First-principles data

Calculations on the H interstitial in ZnBe4Te5 in R3m with the study of a defect (r2SCAN, against HSE06's band edges) yield a defect formation energy at mid-gap under the most favorable growth conditions of 1.53 eV.
Calculations on the H interstitial in Bi25VO40 in C2 with derived from the study of a defect (r2SCAN, against HSE06's band edges), and from the study of self-trapping (r2SCAN, with the carrier's self-interaction removed) yield a reaction energy for replacement of a hole by a proton of -0.93 eV.
Calculations on the (011) surface of Ti15Sn4OsO40 in P-1 with r²SCAN yield a γ_surf of 1.04 J/m².
With r2SCAN+U+rVV10, we obtain for SrNi4O8 in R-3m a V/N of 12.6 Å^3/atom.